Rb3BiBr6 (space group R-3)
functional: r2SCAN+rVV10
ΔH_f: -1.53 eV/atom

orthorhombic MgPdPt (space group Pnma)
functional: DFT (r2SCAN)
ΔH_f: -0.65 eV/atom

orthorhombic Rb2ZnSi2O6 (space group C2221)
functional: DFT (r2SCAN)
ΔH_f: -2.57 eV/atom

SmPdAu2 (space group I4/mmm)
functional: DFT (r2SCAN)
ΔH_f: -0.75 eV/atom